Calculated properties

revTPSS run on Sr2AlNbO6 [I4/m] finished: formation energy = -2.99 eV per atom
revTPSS run on 2H-CuAlO2 [#194] (remark: doubtful: it includes the strain energy of another functional's geometry) finished: formation energy = -2.06 eV per atom
PBE run on CdIn4As4S [#160] finished: formation energy = -0.31 eV per atom
r2SCAN run on ordered Si0.5Ge0.25Sn0.25 [#160] finished: formation energy = 0.12 eV per atom
PET-MAD-S 1.6+D3(BJ) (machine-learned potential) run on ScSbSeTe2 [#8] finished: formation energy = -0.78 eV per atom
PBEsol run on Al4NPSb2 [#160] finished: formation energy = -0.13 eV per atom
PBEsol run on TaNb2C3 [#187] finished: formation energy = -0.44 eV per atom
r2SCAN+rVV10 run on ordered NbS0.5Se1.5 [#156] (remark: doubtful: it includes the strain energy of another functional's geometry) finished: formation energy = -1.01 eV per atom
PW91 run on Mg3ZnS4 [P3m1] finished: formation energy = -1.39 eV per atom
MACE-MPA-0 (machine-learned potential) run on FeVAs2 [#31] finished: formation energy = -0.32 eV per atom
PBEsol run on SnTi2O6 [#5] finished: formation energy = -2.45 eV per atom
PBE run on GaAl2BAs4 [#156] finished: formation energy = -0.17 eV per atom